Calculated properties

trigonal BaNb2O6 (barium metaniobate) (P-31m, no. 162); r²SCAN; bulk modulus: 94 GPa
triclinic CsMg2RhTa3O11(OH) (P-1, no. 2); r²SCAN; bulk modulus: 109 GPa